## CsTlSrPbF6 (Cmcm)
PBE0 results
calculated band gap Eg: 3.4 eV

## Na4Ni7O16 (P-1)
r2SCAN+U results
bulk modulus B: 91 GPa

## Ca2BeAl2Si3 (P3m1)
r²SCAN results
net magnetic moment μ: 0.0 μ_B/atom

## TlLa3O6 (R-3)
HSEsol results
net magnetic moment μ: 0.0 μ_B/atom

## CuNbO3 (R3c)
r2SCANh results
net magnetic moment μ: 0.0 μ_B/atom

## NiPd3Au2Al3 (I4mm)
r²SCAN results
ΔEf: -0.6 eV per atom

## Zn3ScN3 (P63/mmc), neutral vacancy on the nitrogen sublattice (VN), N-rich
r²SCAN results
formation energy E_f: 1.1 eV

## HgP2 (P63/mmc)
QSGW with the vertex results
bandgap Eg (QSGW + vertex): 0.81 eV
Eg^dir (QSGW + vertex): 1.01 eV

## Cu12Zn6Ge5PoSe24 (C2)
HSE results
ΔEf: -0.5 eV per atom

## Ca2CuSi3 (P6/mmm)
r²SCAN results
mean energy for a set of vacant lattice sites: 1.96 eV

## MgZnGa2S5 (Pm)
HSE results
net magnetic moment μ: 0.0 μ_B/atom

## In2Ta3S6(0001) (P-62m)
r²SCAN results
remark: on (0001), next to In
H2 dissociated-state energy with the fragments next to each other (r2SCAN meta-GGA): 0.92 eV

## GeSi8C9 (I-4m2)
r²SCAN results
electronic part of the relative permittivity at the r²SCAN level: 6.64

## Li3FeO4 (I-43m), element: O
r2SCAN+U results
formation energy of a surface O vacancy: 0.95 eV

## ZnGeTe2 (P3m1), (11-23) surface
r2SCAN+rVV10 results
surface energy σ: 0.5 J m⁻²

## MoIn26P27 (F-43m)
r2SCAN+rVV10 results
D_calc: 4.75 g/cm³
energy of cohesion: 3.47 eV per atom